DFT results

α-cristobalite SiO₂(101) slab bearing 4.9 single silanols (≡Si-OH) per square nanometer of surface, band of the bend of OH bonded to Si (the higher in wavenumber of 2 such; one mode per cell) at the reacting site after the step O-H* + Hf(OMe)4 → O-Hf(OMe)3* + MeOH, 1.6 nm² per periodic cell
functional: DFT (PBEsol)
remark: not checked against measurements; the product may have lower forms; rough, from few k-points
IR intensity per cell summed over both in-plane directions: 13 km/mol